DFT results

Formula	Symmetry	System	Theory	B_0 [GPa]
NbWB4	R3m, rhombohedral	superlattice period 1 + 1	MACE-MPA-0 (machine-learned potential)	306